Calculated properties

[rev-vdW-DF2//r2SCAN+rVV10] OH,H-co-terminated Si(100)-(2×1), one OH and one H per dimer, with same-side placement of every OH in the row, etch step (*Si)2(*SiH)Si(OH) + HF(g) → (*Si)2SiF(OH) + *SiH2 (HF breaking the Si-Si dimer bond), surface area of 1.18 nm² per cell (remark: not checked against measurements): pre-reaction adsorption energy, negative for a bound state = -0.70 eV, reaction energy referenced to the separated reactants = -1.35 eV
[HSE06-D3(BJ)//r2SCAN+rVV10] (101)-oriented α-cristobalite SiO2 with 4.9 single surface silanol groups per square nanometer, etch step (*O)3Si(CF3) + H2O(g) → (*O)3Si(OH) + CHF3(g) (H2O replacing CF3), simulation cell of 1.63 nm² (remark: not checked against measurements): pre-reaction adsorption energy (negative = favorable) = -0.54 eV, ΔE (separated reactants → separated products) = -1.50 eV, energy of reaction from infinitely separated reactants to surface-bound products prior to desorption = -1.75 eV, desorption energy E_des of the volatile product = 0.25 eV